Calculated properties

Q: What does PBEsol with a finer k-mesh on r²SCAN+rVV10 geometries give for a short-circuited Cu(001)/Hf<sub>0.5</sub>Zr<sub>0.5</sub>O<sub>2</sub>(001)/Cu(001) capacitor with the film in the ferroelectric Pca2_1 phase (8 cation planes in the ordered alloy film, lattice mismatch taken up by straining the fcc copper, sharp-interface monodomain model, polarization relative to the cubic fluorite parent) (remark: the same calculation in r2SCAN+rVV10 missed its lab check; includes any change in the interface's bonding)?
A: The change in electron Schottky barrier height on polarization reversal (P away from minus toward the electrode) is -0.35 eV.

Task: estimate the RPBE on r²SCAN+rVV10 geometries result for an orthorhombic (Pca2_1) ZrO<sub>2</sub>(001) ferroelectric capacitor with Re(0001) electrodes at zero bias (film thickness: 8 cation planes, electrodes: hcp Re strained to the film, interfaces: abrupt, single domain, P reference: cubic fluorite) (remark: the same calculation in r2SCAN+rVV10 missed its lab check; the electrode is strained by up to 6.0%; includes any change in the interface's bonding).
Answer: change in electron Schottky barrier height on polarization reversal (P away from minus toward the electrode) -0.85 eV